crystal  symmetry  system  theory  remark  result
Al₂Cu₃CoTi₂  #6  point defect Ga_Al (5-fold site), 1/8 substitution  r²SCAN+rVV10+SOC  -  DOS within ~0.4 eV of EF 0.636 states/eV per atom
Zn₄CuIr₃  #139  point defect Li_Zn, with 12.5% lithium  HSE12  -  DOS within ~0.4 eV of EF 0.292 states/eV per atom
Fe₂CoSe₄ (010)  #12  d_slab = 6.9 Å  PBEsol  -  workfunction 4.90 eV
ordered Ge₀.₁₈₇₅Si₀.₈₁₂₅  #25  neutral point defect V_Si (site 9 of 9), 32-atom supercell  PBEsol  -  average outward movement of the atoms coordinating the defect site -0.198 Å; maximum host-atom displacement Δr_max 0.388 Å
CdBe₂Se₃  #43  -  PET-OMAD-S+D3(BJ) (machine-learned potential)  -  min. optical phonon freq. at Γ (imag. as negative) 47.83 cm-1
FeMnBaP₂ (100)  #119  d_slab = 5.7 Å  HSE06  -  calculated band gap Eg 0.00 eV
Rh₂HgPdO₆  #65  point defect S_O (2-fold site), 1/18 substitution  SevenNet-l3i5 (machine-learned potential)  -  energy of substitution 1.55 eV
CrB₄  #71  -  r2SCAN  -  θD from elastic constants 1340 K
In₂ZnAg₄ (001)  #12  d_slab = 14.6 Å  HSE12s  -  workfunction 3.96 eV
Fe₄ScP₂  #136  point defect Ru_Fe, 1/16 substitution  PBEsol+DMFT  -  long-time d-shell moment in the paramagnet (maximum over sites) 1.345 μB; maximum instantaneous local moment of a d shell 2.127 μB
WSnCu₆Se₈  #119  point defect Hg_Cu, 1/12 substitution  HSE06  -  calculated largest Eg near the Fermi energy 0.833 eV; calculated E_gap (HOMO-LUMO) 0.000 eV
Pt3Ni2Au  P4/mmm  (110) surface, 5.8 Å film  r2SCAN  doubtful: it includes the strain energy of another functional's geometry  surface energy γ 1.96 J m-2
Zn15CdS10Te6  P3m1  middle pair  LDA  doubtful: it includes the strain energy of another functional's geometry  pair interaction energy (negative = attractive) -0.042 eV
Zr4TaN4  I4/m  (001) surface, 4.6 Å film  HSE06  -  calculated band gap Eg 0.00 eV
ordered AlP₀.₄As₀.₆ (100)  #5  d_slab = 8.8 Å  BEEF-vdW  -  VBM depth below vacuum 5.17 eV
MoFr₂OCl₅  #107  neutral point defect V_O, 36-atom supercell, elemental reference states  r2SCAN  -  defect formation enthalpy ΔHf 3.19 eV
Mo₂Nb₆Ta (100)  #12  d_slab = 14.6 Å  r2SCAN  -  calculated band gap Eg 0.00 eV
FeCl3  P1  Mn substituting for Fe (site 1 of 2), 1 in 8  rVV10  -  energy of substitution -0.54 eV
SrBaSH₂  #12  -  WC  -  bulk modulus 42 GPa
PdSr₃Ba₂ (010)  #71  d_slab = 11.9 Å  HSE06  -  workfunction 2.46 eV
Al₃Ga₃PAs₅  #1  point defect S_As (site 2 of 5), 1/10 substitution  MS1  doubtful: it includes the strain energy of another functional's geometry  energy of substitution 0.43 eV
YSc2O4  Cmcm  P substituting for O (next to 2 Sc and 2 Y), 1 in 24  LDA  doubtful: it includes the strain energy of another functional's geometry  energy of substitution 6.08 eV
Sr₂H₂BrI  #99  neutral point defect V_Sr (site 1 of 2), 24-atom supercell  LDA  -  calculated largest Eg near the Fermi energy 3.422 eV; calculated E_gap (HOMO-LUMO) 0.000 eV
Al₉Pd₅Ag  #146  -  r2SCAN  -  cell volume per atom 16.2 A^3/atom